First-principles data

Measurements on Sn (gray, Fd-3m) find a formation enthalpy of -2.1 kJ/mol (298 K, relative to white Sn). Within r²SCAN, β-Sn in I41/amd is found to have a formation enthalpy of 0.1 eV/atom.
Within HSE, Mg3VO4 in Cmmm is found to have a computed smallest direct gap of 3.45 eV.